Calculated properties

crystal, symmetry, case, theory, remark, surface energy [J/m2], experiment
Li2Mg, Cmcm, "(100) surface, 4.9 Å film", BLYP, -, 0.39, -
MgCdZnO3, Imm2, "(100) surface, 6.7 Å film", MACE-MPA-0 (machine-learned potential), -, 0.96, -
orthorhombic YbBiSb(010) slab, Amm2, 9.1 Å film, DFT (r2SCAN), doubtful: it includes the strain energy of another functional's geometry, 0.77, -
tetragonal YScN2(110) slab, P4/mmm, 11.8 Å film, BLYP, doubtful: it includes the strain energy of another functional's geometry, 0.70, -
molybdenum(001) slab, -, 6.3 Å film, EAM (force field), -, 2.47, "Mo (Im-3m): mean surface energy 1.96 J/m² (solid-vapor, at the melting point)"
rhombohedral Ga2Al3As5(11-20) slab, R3m, 6.1 Å film, DFT (PBEsol), doubtful: it includes the strain energy of another functional's geometry, 0.84, -
orthorhombic Ta2WMo2(010) slab, Fmmm, 9.1 Å film, DFT (PBEsol), -, 2.97, -
rhombohedral indium(0001) slab, R-3m, 9.8 Å film, WC, doubtful: it includes the strain energy of another functional's geometry, 0.51, "In (I4/mmm): mean surface energy 0.674 J/m² (high temperature, near melting point)"